Computed values

formula  symmetry  case  functional  remark  result
low-density a-InGaZnO₄ (ρ = 4.75 g/cm³)  -  O atom (bonded to 1 In and 2 Ga; 3.74 Å from the defect) at interstitial H (charge -1; as H on metal; nearest metals Zn at 1.7 Å, In at 2.1 Å, Zn at 2.9 Å, In at 2.9 Å and Ga at 3.3 Å)  r2SCAN  such values missed their lab check; a learned potential made the glass; usually not the lowest form at this charge  ¹⁷O quadrupole coupling constant (C_Q) 5.41 MHz; EFG asymmetry parameter η 0.46
SrSn  Cmcm  axes c < a < b  r²SCAN + Boltzmann transport with electron-phonon scattering  this method missed its lab check  ρa(295 K), phonon-limited 39.8 uOhm cm; ρph along the b axis at 295 K 96.6 uOhm cm; phonon-limited electrical resistivity along c at 295 K 30.9 uOhm cm; resistivity due to phonon scattering at T = 295 K (1/σ_avg, with σ averaged over directions) 44.2 uOhm cm; electron mean free path λ at 295 K, from the ρλ product and the phonon-limited resistivity 8.97 nm
the reaction CH3C(CH2)OH* → CH3C(CH)OH* + H* on Ir(211)  -  -  optB88-vdW//rev-vdW-DF2  the same calculation in rev-vdW-DF2 missed its lab check  activation barrier relative to the adsorbed reactant 0.37 eV; apparent activation energy relative to the gas-phase reactant -1.70 eV
the aqueous reaction HF + SiH3(GeH3) → GeH3F + SiH4  -  undissociated molecules at 1 mol/L in pure water, no explicit solvent  LC-ωPBE-D3(BJ)/SMD//B3LYP-D4  checked against only a few measurements; the continuum hydrates HF too weakly  free energy of reaction ΔGr (T = 25 °C) -34.5 kJ mol⁻¹
reaction Ti(CH3NCH2)(N(CH3)2)* → Ti(N(CH3)2)* + CH3NCH2* on Si-terminated TiSi(210) (axes b < c < a)  -  -  RPBE//rev-vdW-DF2  this method puts whole depositions too far uphill  reaction energy E_rxn, non-interacting separate adsorbates 1.13 eV
CuAl2  I4/mcm  Ti-F pair (Ti on Al's site and interstitial F), θ phase structure, 96-site supercell, 3.23 Å apart, sharing no host neighbours, F beside 2 Al  PBEsol on rescaled r²SCAN geometries  not checked against measurements; the interaction reaches far, so further shells and periodic images may matter  binding energy of the complex (positive if association is favoured) -0.093 eV
rock-salt ZrN  Fm-3m  vacancy of N  r2SCAN  not checked against measurements  triply degenerate eigenvalue of the elastic dipole tensor (> 0 for dilatation of the crystal) 0.4 eV
a free-standing (112) film of 3 cation layers cut from tetragonal (P42/nmc) Hf0.5Zr0.5O2  -  indexed on a 3.6 × 3.6 × 5.2 Å cell, Hf and Zr in alternate planes, bare, held to its symmetry  r²SCAN+rVV10  not checked against measurements; keeps its phase only while its symmetry is held  σ_surf along the 5.06 Å cell vector (tension-positive convention) -3.24 N/m; surface stress τ transverse to the 5.06 Å unit-cell edge (τ > 0 tensile) 4.40 N/m; abs. shear surface stress (along the 5.06 Å cell axis) 0.01 N/m
bulk solid phase of CaF₂  Fm-3m  etch reaction CaF2(s) + HBr(g) → CaFBr(g) + HF(g)  r²SCAN+rVV10  -  overall reaction energy per removed atom 4.23 eV
aniline adsorbed on fluorinated bixbyite Y2O3(111), with 3.1 bridging F per nm²  -  coverage 0.52 per nm², intact  rev-vdW-DF2//r²SCAN+rVV10  not checked against measurements  ΔE_ads (negative means binding) -1.57 eV
wz-AlN with a cation-site Sc concentration of 50%  -  (0001) film at -3% biaxial strain, one quasi-random Al24Sc24N48 cell  r²SCAN+rVV10  this method missed its lab check  electromechanical coupling factor kt² 20.2 %
HfO2 on Si(001)  -  Si atom (bonded to 3 Si at 2.32 to 2.35 Å and 1 Sb at 2.60 Å; bonded to the added Sb; 1.9 Å into the Si from the interface) at a Si dangling bond (backed by three Si) with Sb in place of the Si (charge 0; 0.3 Å into the Si from the interface) in a stack  HSE06 ΔSCF  atoms' shifts narrowly missed their lab check; one small model of the interface; the frozen core made Si's shifts 12% too large in test molecules  ΔEB(Si 2p) referenced to the mean EB inside the Si without the defect 0.01 eV
zincblende Si₀.₅Ge₀.₅  -  Sb atom occupying a Si lattice site adjacent to a Ga atom occupying a Si lattice site, an ordered alloy, charge 0, atom: Ge with 2 Si at 2.38 Å, 1 Ga at 2.41 Å and 1 Sb at 2.61 Å, 2.4 Å from the defect  PBEsol ΔSCF on r²SCAN geometries  such values missed their lab check; one k-point can split like atoms by about 0.3 eV  ΔBE(Ge 2p) vs. defect-free bulk -0.08 eV
c-HfO₂ (110) slab in vacuum (Fm-3m, 7 cation layers)  -  bare, held to its symmetry  one-shot HSE06 on r²SCAN+rVV10 orbitals and geometries  not checked against measurements  bulk energy difference ΔE, parent phase minus monoclinic (P21/c) phase 238.1 meV per cation
amorphous SiBCN network in which 8% of the atoms are hydrogen (simulation cell Si₂₈B₂₄N₅₄C₈H₁₀)  -  reaction B-C + H2 → B-H + H-C of one molecule with one B-C bond, at one 1.64 Å bond picked for a low transition state, with the attacked B bonded to 1 N and 2 C, and the leaving C to 2 B and 2 Si at angles of 91°, 117° and 121° to the bond  r²SCAN+rVV10  not checked against measurements; the glass is a bond-switching model; this glass's gap and easiest reactions may be those of defects  initial-state energy (molecule next to the bond) referenced to the free gas and the bare glass -0.16 eV
TiSi₂ (titanium disilicide)  Fddd  freestanding NW (wire axis ∥ [100], D = 1.21 nm), with a the shortest axis and c the longest, 39 atoms per repeat, as Ti13Si26  r2SCAN  partly reconstructed from the ideal cut  mean change in bond length after relaxation, relative to the as-cut structure 0.5 %; maximum wire width measured from nucleus to nucleus 11.2 Å
amorphous In-Ga-Zn oxide (In:Ga:Zn = 10:1:1)  -  In atom (bonded to 6 O at 2.13 to 2.40 Å), defect-free, quenched sample 4  LAK on r²SCAN geometries  such values missed their lab check, which had only other elements; a learned potential made the glass  ¹¹⁵In quadrupolar coupling constant C_Q 201 MHz
TiCl₄(ads) + AlCl₂(ads) → AlCl₃(ads) + TiCl₃(ads) on Al-terminated γ-TiAl(110)  -  -  rev-vdW-DF2  -  r(Ti···Cl) of the scissile bond in the transition structure 3.24 Å; TS Cl···Al distance (bond formation) 2.32 Å; TS imaginary mode frequency with a frozen slab (absolute value) 29 cm-1; net Bader charge on the adsorbate in the activated complex -2.30 e; zero-point vibrational energy correction to the forward reaction barrier -0.01 eV
InP (F-43m) with Si on 6.25% of the In sites (1.2×10²¹ cm⁻³)  -  periodic array of neutral dopants, at the undoped r2SCAN+rVV10 lattice, no spin-orbit coupling  HSE06 on r²SCAN geometries  this method missed its lab check  computed energy gap change due to doping, between the band edges of host character -0.121 eV
ZrO₂:Zn (Pca2₁, 6.25% cation-site substitution, 3.12% of O sites vacant for charge balance)  -  stress-free, one quasi-random Zr30Zn2O62 cell, uniform polarization reversal with the polar and spacer layers swapping roles  LDA  the same calculation in r2SCAN+rVV10 missed its lab check; real films switch at far lower fields  forward intrinsic coercive field (maximum-slope estimate from the switching path) 9.2 MV/cm; intrinsic Ec from the steepest slope of the path (backward) 4.2 MV/cm
*RuO₃ → *RuO₂ + *O over Ru(101̄1)  -  -  RPBE//rev-vdW-DF2  this method puts whole depositions too far uphill  reaction energy E_rxn, non-interacting separate adsorbates -1.36 eV
gas-phase reaction GeH3(iBu) → GeH2 + isobutane  -  -  transition-state theory on ωB97M(2)//PBE0-D3(BJ)  not checked against measurements  log10(k∞/s⁻¹) at 200 °C -14.6; log10(k∞/s⁻¹) at 300 °C -9.7; log10(k∞/s⁻¹) at 400 °C -6.3
N on O's site in a stack of monoclinic HfO2(010) between TiN(001) electrodes with 3.7 more O per nm²  -  2.1 Å from the electrode's outer plane at interface 1, at a site bonded to 2 Hf + 1 Ti, 9.4×10¹³ per cm²  PBEsol  one site in one model; only its sign was checked against measurements  electron barrier shift (positive for an increase in effective work function) 0.08 eV
*MoO(CH₃)Cl₂ → *Mo(CH₃)Cl₂ + *O over Mo(110)  -  -  rev-vdW-DF2  an earlier saddle may be higher; further bonds break past the saddle  r(Mo···O) of the scissile bond in the transition structure 2.85 Å; TS imaginary mode frequency with a frozen slab (absolute value) 16 cm-1; net Bader charge on the adsorbate in the activated complex -2.10 e; zero-point vibrational energy correction to the forward reaction barrier -0.04 eV
*CH₃CH₂O → *CH₃CHO + *H over Rh(111)  -  -  optB88-vdW//rev-vdW-DF2  not checked against measurements  reaction energy E_rxn, non-interacting separate adsorbates -0.08 eV
rutile TiO2 with 1 Sc for Ti and 1 interstitial Li in 8 formula units  -  lowest arrangement found, stress-free, space group P-1, the ideal rutile cell's axes a ≤ b, single domain at 0 K and fixed strain  LDA  the same calculation in r2SCAN+rVV10 missed its lab check; functionals disagree on whether it's polar; undoped rutile TiO2 comes out much too soft  lowest principal static k-value 107; middle eigenvalue of the static dielectric tensor 119; largest principal static dielectric constant 303
an O vacancy near the interface of amorphous Al2O3 on amorphous InGa3Zn2O8  -  2.6 Å into the amorphous InGa3Zn2O8 from interface 1, total charge 0, reaction: the O vacancy + H2 → 2 H on its cations  r²SCAN+rVV10  one path at one site in one model; not checked against measurements  relative energy of the initial state (zero: separated neutral site and H₂ gas molecule) 0.24 eV; transition-state energy relative to the isolated neutral site and gas-phase H₂ 1.29 eV; energy change from the isolated neutral site and gaseous H₂ to the final state 0.14 eV
clean Pt(111) surface  -  reaction MoCl5 → MoCl4* + Cl* at a full inhibitor layer of acetylacetone (enol) (bound by Hacac → C5H7O2* + ½ H2; 2.4 per nm²), less one molecule per cell,, 1.67 nm² cell  r²SCAN+rVV10  -  reacting Mo-Cl distance at the transition state 3.21 Å; reacting Mo-Pt distance at the transition state 2.54 Å; reacting Cl-Pt distance at the transition state 2.48 Å
4H-silicon carbide  P6₃mc  H interstitial adjacent to a C vacancy, in its lowest form at each charge  HSE06  not checked against measurements  defect relaxation volume for q = 0 1.4 Å³; biaxial strain coefficient of the formation energy, (001) plane, tensile strain positive, charge state q = 0 69 meV/%; minimum ∂E_form/∂ε over orientations, uniaxial tension along [100] with lateral relaxation, charge state 0 -36 meV/%; strain sensitivity of the defect formation energy under [100] uniaxial tensile stress, signed maximum over orientations (q = 0) 154 meV/%
H_i in a-In-Ga-Zn-O (In:Ga:Zn = 2:1:3)  -  charge -1, with H bonded to In at 1.84 Å, Ga at 1.89 Å, and 2.50 Å from the nearest O  r2SCAN  a learned potential made the glass; this method's wavenumbers just missed their lab check  largest harmonic wavenumber of the hydrogen vibrations 1457 cm-1; Bader atomic charge of H -0.45 e
Al(Me-amd)(C2H5)2 adsorbed on Al-terminated RuAl(100)  -  Me-amd: N,N'-dimethylacetamidinate  r²SCAN+rVV10//rev-vdW-DF2  the same calculation in rev-vdW-DF2 missed its lab check  binding energy to the surface (negative if bound) -2.10 eV; ΔE_form (ref. Al(s), CH₄(g), NH₃(g), H₂(g)) 4.91 eV
pre-reaction complex of the gas-phase protolysis RhCl(CO)₂ + N₂H₄ → Rh(NH₂NH)(CO)₂ + HCl  -  singlet  ωB97M-V//ωB97X-D3(BJ)  not checked against measurements  enthalpy relative to the separated reactants at 298 K -159.8 kJ mol⁻¹